formula  space group  functional  result
EuGe2I6  C2/m  r2SCAN+rVV10  electron mass (along b) 0.22 m_e; electron mass (at 2° from c) 1.0 m_e; electron mass (at 2° from the normal to the bc plane) 11 m_e
Cu₂Zn₇  P3̄1m  r2SCAN  nearest neighbours (Cu–Zn) 2.61 Å; nearest neighbours (Zn–Zn) 2.62 Å